* CaPbB4C4 in I422, No. 97: PBE average volume per atom 11.7 Å³/atom
* Mo3Se5Te in Cm, No. 8, 2D form, 2 monolayers: r2SCAN (remark: doubtful) E_vac − E_CBM 3.77 eV
* NiSi, (001) film, about 8 Å thick, with Al for the outermost Si: PBE work function φ 3.98 eV
* Li2HfN2 (10-11) surface in P-3m1, No. 164, 7.5 Å thick film: PBE0@PBE theoretical E_g (direct) 2.882 eV